First-principles data

Compound; Symmetry; System; Functional; Remark; Result
Rh3Ga; Pmmn; (100) surface, 6.6 Å film; PBEsol; -; mean density of states in a window of roughly ±0.2 eV centred on EF 1.213 states/eV per atom
Ti2In5; -; (100) surface slab, ~10 Å thick; HSE06; doubtful: the cells may be in different spin or electronic states, so their differences needn't come from the stated change; mean density of states in a window of roughly ±0.2 eV centred on EF 0.583 states/eV per atom
Y2Pd2Cu3 (100); C2/m; 13.3 Å thick film; LDA; -; mean density of states in a window of roughly ±0.2 eV centred on EF 0.516 states/eV per atom
Nb2Mn3Al; P63/mmc; (10-10) surface, 8.3 Å film; HSE06; -; "mean density of states in a window of roughly ±0.2 eV centred on EF 0.600 states/eV per atom; spin polarization near EF -12.55 %; largest local magnetic moment (spin contribution) 4.027 μ_B"
MgLa2Zn (110); P4/mmm; 5.3 Å thick film; vdW-DF-cx; -; mean density of states in a window of roughly ±0.2 eV centred on EF 0.919 states/eV per atom
HfTiN2; Pmmn; -; WC; -; mean density of states in a window of roughly ±0.2 eV centred on EF 0.348 states/eV per atom
TaSiC2; Cm; -; HSE06; -; mean density of states in a window of roughly ±0.2 eV centred on EF 0.264 states/eV per atom
Ag2CuAl2 (10-11); R-3m; 4.9 Å thick film; PBEsol; -; mean density of states in a window of roughly ±0.2 eV centred on EF 0.466 states/eV per atom